Calculated properties

Formula, Symmetry, Theory, Result
trigonal Pt3AsTe5, #157, DFT (r2SCAN), volume per atom 24.9 Å^3/atom
tetragonal TlGaO2, #122, hybrid DFT (HSE06), calculated energy band gap 3.47 eV
Th2MgZnAs2N2, P-4m2, r2SCANh, calculated energy band gap 1.81 eV
cubic SrCr3O4, #223, DFT (r2SCAN), volume per atom 11.9 Å^3/atom